Calculated properties

We ran HSE03 on the point defect V_Al× (next to 8 Al, 1 Ca and 5 Ni) in CaNi₅Al₇ (space group Imm2) (26-atom supercell) and found that its density of states within about 0.4 eV of the Fermi energy is 0.370 states/eV per atom.
When Ga2Se5 (space group I4/m) is calculated with PET-MAD-S 1.6 (machine-learned potential), the volume is 25.3 Å³/atom.
We ran PBEsol on the (010) surface of ScZr4In (space group Cmmm) (7.1 Å film) and found that its density of states within about 0.2 eV of the Fermi energy is 1.806 states/eV per atom.
When Hf₅NbPd₄Al₆ (space group Amm2) is calculated with mBEEF (remark: doubtful: it includes the strain energy of another functional's geometry), the enthalpy of formation is -0.57 eV atom⁻¹.